gaseous Ru(CO)5, name: pentacarbonylruthenium by ωB97X-D3(BJ) → Ru Hirshfeld charge 0.19 e, algebraically smallest Hirshfeld charge of an individual carbon monoxide ligand -0.07 e, highest Hirshfeld charge on any carbonyl ligand 0.01 e
amorphous Ga2O3, Ga atom (bonded to 5 O; to 4 O without the defect; 3.67 Å from the defect) at an O vacancy (charge 0; the missing O was bonded to 3 Ga; nearest metals Ga at 1.6 Å, Ga at 1.6 Å, Ga at 1.9 Å, Ga at 3.4 Å and Ga at 3.5 Å) by HSE06 on r2SCAN geometries (remark: such values missed their lab check; a learned potential made the glass) → C_Q(⁷¹Ga) -34.6 MHz
amorphous In-Zn mixed oxide with a molar In-to-Zn ratio of 1:3, Zn atom (bonded to 4 O at 1.93 to 2.02 Å) (the higher in coupling of 2 such), defect-free, melt-quenched sample 1 by DFT-r2SCAN (remark: such values missed their lab check; a learned potential made the glass) → ⁶⁷Zn quadrupole coupling constant (C_Q) 17.0 MHz, EFG asymmetry parameter η 0.79
Ca-doped polar orthorhombic ZrO2 (Pca2₁) with Ca on 3.12% of cation sites and charge-compensating vacancies on 1.56% of O sites, single-domain (001) epitaxial film at -2% in-plane biaxial strain, single Zr31CaO63 SQS, 1 ∥ long axis, 3 ∥ polarization defined relative to the fluorite phase by DFT-r2SCAN (remark: not checked against measurements; functionals disagree widely) → e33 -0.62 C/m²
rutile TiO2, substitutional Cu impurity at the Ti site, charge state -2, total spin 1/2, point group close to C2h by PBEsol on HSE06 geometries → combined contribution of all copper atoms to the net spin magnetisation 0.58 electrons, combined contribution of all oxygen atoms to the net spin magnetisation 0.42 electrons, combined contribution of all titanium atoms to the net spin magnetisation 0.01 electrons
clean Cu(111) surface, reaction Hf(OtBu)4 → Hf(OtBu)3* + OtBu* (Hf(OtBu)4 = tetrakis(tert-butoxo)hafnium) at a full inhibitor layer of pyridine (bound by pyridine → C5H4N* + ½ H2; 4.7 per nm²), less one molecule per cell,, cell footprint 1.48 nm², gas pressure set to 10 Pa by transition-state theory on rev-vdW-DF2//r2SCAN+rVV10 (remark: not checked against measurements; a surface atom is drawn up, over an unknown barrier; from a constrained structure, not a true saddle; with estimated vibrations) → decadic logarithm of the rate coefficient in s⁻¹ for reaction out of the adsorbed state at 250 °C -21.6
the reaction RhCl(PF3)2* → RhCl(PF3)* + PF3* on Rh(111) precovered with 3.8 NH per nm², 1.57 nm² cell by r2SCAN+rVV10//rev-vdW-DF2 (remark: the same calculation in rev-vdW-DF2 missed its lab check on clean surfaces' barriers; the slab's lower magnetic state isn't used) → ETS relative to the gas-phase reactant -3.48 eV, TS energy shift, covered minus clean surface, gas-referenced 0.19 eV
hydroxylated α-cristobalite SiO2(101) with 4.9 single silanols per nm², reaction O-Ru(EtCp)* + O3 → O-Ru(EtCpO3)* (oxidant's insertion; following O-H* + Ru(EtCp)(dmpd) → O-Ru(EtCp)* + Hdmpd; the grafted Ru is bonded to one O and one OH of the surface; dmpd = 2,4-dimethylpentadienyl), 1.63 nm² surface cell by transition-state theory on RPBE//r2SCAN+rVV10 (remark: not checked against measurements; a spin crossing wasn't calculated; its electronic state is in doubt; one determinant describes ozone poorly) → log10(rate/s⁻¹) per free site from the gas at 1 Torr, 200 °C -3.1, log10(rate/s⁻¹) per free site from the gas at 1 Torr, 300 °C -2.2, log10(rate/s⁻¹) per free site from the gas at 1 Torr, 400 °C -1.5
gaseous Y(SH)⁺, doublet, cation of: (sulfanyl)yttrium by ωB97X-D3(BJ) → Y Hirshfeld charge 1.08 e, Hirshfeld (stockholder) charge of the sulphanyl (SH) ligand -0.08 e, spin population (Hirshfeld) of the yttrium atom 0.97, Hirshfeld spin population on the sulfanyl ligand 0.03
tetragonal TiBaO3, Si in an interstitial position by DD-RSH-CAM (remark: the perfect host is probably unstable at 0 K) → distance between Si and its nearest neighbor O in the +4 charge state 1.66 Å, distance between Si and its nearest neighbor O in the +3 charge state 1.66 Å, distance between Si and its nearest neighbor O in the +2 charge state 1.67 Å
CH3Cl* dissociation to CH3* + Cl* at the (111) surface of iridium by rev-vdW-DF2 (remark: not checked against measurements) → reaction energy E_rxn, non-interacting separate adsorbates -0.98 eV
4H-SiC, N-O pair (N_{C}–O_{C}), 4H polytype, charge 0, spin 1/2, on the hexagonal site of C and the quasi-cubic site of C, about Cs symmetry, nucleus: C with 4 Si at 1.86 to 1.89 Å, 4.46 Å from the atom with the most spin, mean of 2 alike by DFT-HSE06 (remark: this charge is never the stable one) → isotropic ¹³C hyperfine coupling constant 15.6 MHz, axial component b of the carbon-13 hyperfine tensor (A∥ = a + 2b) 0.71 MHz, local spin population from Voronoi analysis 0.009 electrons, s-orbital spin population in the atom's PAW sphere 0.002 electrons, atomic p spin population ρp (PAW sphere) 0.004 electrons
the reaction Hdmpd* → dmpd* + H* on Ru(0001), Hdmpd: 2,4-dimethyl-1,3-pentadiene, dmpd: 2,4-dimethylpentadienyl by RPBE//rev-vdW-DF2 → intrinsic activation energy of the surface step, from the adsorbed reactant 0.53 eV, ETS relative to the gas-phase reactant 0.15 eV
(2×1)-reconstructed Si(100) surface with each dimer capped by one NH2 and one H and all NH2 on the same side of the row, band of the Si-N stretch of NH2 bonded to Si (mixed with the motion of the slab's own bonds; one mode per cell) at the reacting site after the step N-H* + MoO2Cl2 → N-MoO2Cl* + HCl, cell area 1.2 nm² by rev-vdW-DF2 (remark: the product may have lower forms) → average length of the bonds undergoing the stretching vibration 1.776 Å
beta-Si3N4, substitutional vanadium impurity at the Si site, charge state -1, 2 unpaired electrons, free-carrier scattering neglected, defect concentration 1 × 10²⁰ cm⁻³, directionally averaged by HSE06 (partly with r2SCAN force constants) + T-matrix and Boltzmann transport (remark: the same calculation in r2SCAN missed its lab check on dopants that give free carriers; leaves out scattering by the defect's spin or reorientation; this method makes the pure crystal's conductivity far too high) → lattice thermal conductivity at room temperature with defect scattering from the mass difference only 161 W m-1 K-1
gas-phase ion-pair formation e⁻ + RhCp(CO) → Rh(CO)⁺ + Cp⁻ + e⁻ by ωB97M-V//ωB97X-D3(BJ) (remark: not checked against measurements; unsure, as CCSD(T) disagrees; a ground state's spin is unsure) → 0 K thermochemical threshold energy 8.74 eV
bare W(110), reaction HfCp(NMe2)3 → C11H22HfN3* + H* (by C-H scission; HfCp(NMe2)3 = (cyclopentadienyl)tris(dimethylamido)hafnium) at a full inhibitor layer of butylphosphonic acid (bound by BuPO3H2 → PC4H10O3* + ½ H2; 5.4 per nm²), less one molecule per cell,, 1.48 nm² cell by optB88-vdW//r2SCAN+rVV10 (remark: not checked against measurements; from a constrained structure, not a true saddle; the reference layer relaxed to a lower form) → apparent activation energy relative to the separated reactants 5.41 eV, transition-state energy relative to the adsorbed state 6.20 eV, ΔETS, inhibited minus uninhibited surface, each at its best site 7.93 eV
F/a-Al2O3 at 7.2 F atoms nm⁻², In atom (bonded to 3 C, and to F of the surface) of intact adsorbed InMe3, coverage 0.90 × 10¹⁴ cm⁻² by HSE06 ΔSCF on r2SCAN+rVV10 geometries (remark: not checked against measurements; one small patch, and a learned potential made the glass; the surface is metastable, as it has a lower form; at best metastable, as a reacted form is lower; a bond of the surface opens) → XPS chemical shift of In 3d5/2 referenced to In bound to 3 C in gaseous In(CH3)3 1.64 eV
melt-quenched amorphous InGaZnO4 (quench rate 3 K/ps), O atom (bonded to 3 In and 1 Ga; 3.02 Å from the defect) at interstitial H (charge -1; as a hydroxyl; nearest metals In at 2.5 Å, In at 2.5 Å, In at 2.7 Å, Zn at 2.8 Å and Zn at 2.8 Å) by DFT-r2SCAN (remark: not checked against measurements; a learned potential made the glass; it may ionize in a larger cell; metals trap two of the electrons, and in HSE06 such forms are almost never as stable as charge +1; includes a lasting rearrangement of the glass; without the cell's charged background, about 0.2 eV higher per unit of positive charge; with the core hole its sign may differ) → initial-state O 1s core-level shift (CLS) from the mean O binding energy in the defect-free film 0.27 eV, initial-state O 1s core-level shift (CLS) from the same atom's binding energy in the pristine structure -0.12 eV
monoclinic Hf0.5Zr0.5O2, space group P21/c, with Si substituted on 6.25% of the cation sublattice, cell and ions relaxed to zero stress, single Hf15Zr15Si2O64 SQS cell by DFT-PBEsol (remark: not checked against measurements) → tr(ε∞)/3 5.02
gas-phase dissociation SiH(OMe) → SiH + OCH3 by r2SCAN-D4//ωB97X-D3(BJ) (remark: not checked against measurements) → D_0 4.40 eV
amorphous Ta3N5, reaction Ta-N + HF → Ta-F + H-N of one molecule with one Ta-N bond, at one 2.11 Å bond picked for a low transition state, with the attacked Ta bonded to 7 N, and the leaving N to 3 Ta at angles of 91° and 138° to the bond by PBE0-D3(BJ) on r2SCAN+rVV10 geometries (remark: the same calculation in r2SCAN+rVV10 missed its lab check on reaction energies; a learned potential made the glass; other bonds change too; the search is unsure in glasses with a metal; the molecule splits at another bond first; the attacked bond doesn't fully break) → ΔrE relative to the infinitely separated molecule and glass, negative if exoergic -0.84 eV
reaction NH* + O* → OH* + N* on Si-terminated MnP-type RhSi(011) (axes b < a < c) by rev-vdW-DF2 (remark: this method missed its lab check; a lower minimum lies just before the saddle) → energy barrier measured from the isolated adsorbed reactants 0.01 eV
gas-phase reaction GaMe2(NHEt) → GaHMe2 + HN=CHMe by ωB97M-V//PBE0-D3(BJ) (remark: not checked against measurements) → ΔrH(298 K) 135.6 kJ/mol, reaction free energy at 298 K and 1 bar 88 kJ/mol, reaction free energy at 500 K and 1 bar 54 kJ/mol, reaction free energy at 700 K and 1 bar 20 kJ/mol
non-crystalline In–Ga–Zn oxide with [In]:[Ga]:[Zn] = 5:1:3, O atom (of a hydroxyl; neighbours In at 2.18 Å (which has 6 O), In at 2.19 Å (6 O), In at 2.27 Å (5 O); H at 0.984 Å; 0.98 Å from the defect) at interstitial H (charge +1; as a hydroxyl; nearest metals In at 2.3 Å, In at 2.5 Å, In at 2.6 Å, Ga at 2.6 Å and In at 3.2 Å) by r2SCAN ΔSCF (remark: a learned potential made the glass; without the cell's charged background, about 0.2 eV higher per unit of positive charge) → O 1s binding energy relative to the average for oxygen in the defect-free film 2.03 eV
non-crystalline In–Ga–Zn oxide with [In]:[Ga]:[Zn] = 3:1:1, O atom (bonded to 2 In, 1 Ga and 1 Zn; 3.04 Å from the defect) at interstitial H (charge +1; as a hydroxyl; nearest metals Ga at 2.4 Å, Zn at 2.7 Å, Zn at 2.8 Å, Zn at 2.9 Å and Ga at 3.0 Å) by HSE06 on r2SCAN geometries (remark: such values missed their lab check; a learned potential made the glass; the sign means little, as η is near 1) → C_Q(¹⁷O) 2.21 MHz
gas-phase dissociative electron attachment e⁻ + GaMe2(iBu) → GaMe(iBu) + CH3⁻ by PBE0-D3(BJ)//ωB97X-D3(BJ) (remark: not checked against measurements) → 0 K thermochemical threshold energy 3.18 eV
HfO2, O primary knock-on atom (PKA), monoclinic baddeleyite structure, axes a < b < c, β = 99°, bonded to 4 Hf, 192-atom cell at 0 K, kicked along [1 0.07 0.37], 61° from pointing at a bonded neighbour, on a line that passes 0.9 Å from the O atom 2.8 Å ahead, one trajectory after a recoil of 27.1 eV by r2SCAN molecular dynamics → PKA displacement magnitude Δr(t = 2.49 fs) 0.45 Å, PKA displacement magnitude Δr(t = 3.74 fs) 0.67 Å, PKA displacement magnitude Δr(t = 5.64 fs) 0.99 Å, PKA displacement magnitude Δr(t = 8.29 fs) 1.41 Å, PKA displacement magnitude Δr(t = 12.77 fs) 2.02 Å, PKA displacement magnitude Δr(t = 19.17 fs) 2.62 Å
h-BN [P63/mmc], vacancy of B next to interstitial H, at the measured lattice, charge 0, spin 1, about C2v symmetry, nucleus: B with 3 N at 1.40 to 1.45 Å, 1.4 Å from the atom with the most spin, mean of 2 alike, the higher in isotropic coupling's size of 2 such by DFT-HSE06 → e²qQ/h for ¹¹B 3.47 MHz, EFG asymmetry parameter η 0.20, local spin population from Voronoi analysis 0.006 electrons, s-orbital spin population in the atom's PAW sphere -0.002 electrons, atomic p spin population ρp (PAW sphere) -0.001 electrons
GaAs, vacancy-H pair (V_{As}–H_{i}), charge +1, spin 1/2, about Cs symmetry, nucleus: As with 4 Ga at 2.44 to 2.48 Å, 2.48 Å from the atom with the most spin, mean of 2 alike by PBEsol on HSE06 geometries (remark: this charge is never the stable one; the isotropic part lacks core polarization; in a test radical the isotropic part was over 25% off the all-electron value) → ⁷⁵As isotropic hyperfine coupling constant a_iso 48.7 MHz, axial hyperfine interaction parameter b for ⁷⁵As (where A∥ = a + 2b) 9.32 MHz
gaseous Rh(NH2)3, name: triamidorhodium by binary-encounter-Bethe (BEB) theory on Hartree-Fock orbitals with an ωB97M-V threshold (remark: not checked against measurements; Hartree-Fock's electronic state may differ from DFT's) → ⟨σ_ion v⟩ for Maxwellian electrons at kT_e = 2 eV 8.2e-16 m³/s, ⟨σ_ion v⟩ for Maxwellian electrons at kT_e = 3 eV 4.7e-15 m³/s, ⟨σ_ion v⟩ for Maxwellian electrons at kT_e = 5 eV 2.4e-14 m³/s, ⟨σ_ion v⟩ for Maxwellian electrons at kT_e = 10 eV 1.1e-13 m³/s
amorphous In-Zn oxide (In:Zn = 1:1), O atom (neighbours Zn at 1.85 Å (which has 3 O), In at 2.09 Å (5 O), Zn at 2.10 Å (4 O), Zn at 2.22 Å (4 O); 2.76 Å from the defect) at an O vacancy (charge 0; the missing O was bonded to 2 In and 3 Zn; nearest metals Zn at 1.7 Å, In at 2.0 Å, Zn at 2.2 Å, Zn at 2.6 Å and In at 2.6 Å) by LAK ΔSCF on r2SCAN geometries (remark: not checked against measurements; a learned potential made the glass) → O 1s binding energy relative to the average for oxygen in the defect-free film 0.67 eV